{"compound": "the reaction Rh(MeCp)(chd)* → Rh(cyclo[C(CH2)CHCHCHCH])(chd)* + H* on Rh(111) precovered with 7.6 O per nm²", "system": "1.57 nm² cell, chd: 1,3-cyclohexadiene", "method": "rev-vdW-DF2", "remark": "this method missed its lab check on clean surfaces' barriers; includes a transfer of charge that depends on the cell, and is probably overstated; the layer has a lower arrangement that the search missed; the barrier may be too high, as the path starts above the reactants' lowest state; the layer rearranges into a higher form than its reference, and a lower one may exist; the search may have missed a lower arrangement of the layer", "forward barrier E_a,fwd, referenced to the adsorbed reactant [eV]": 0.87}
{"compound": "reaction MoH2Cp2* → MoH2(Cp)* + (Cp)* on Mo(110) precovered with 1.1 (Cp) per nm²", "system": "surface cell area 1.75 nm²", "method": "optB88-vdW//rev-vdW-DF2", "remark": "the same calculation in rev-vdW-DF2 missed its lab check on clean surfaces' barriers; an adsorbate's ring lies on the surface, and has nearly left its metal; it may split as it lands", "forward barrier E_a,fwd, referenced to the adsorbed reactant [eV]": 0.17}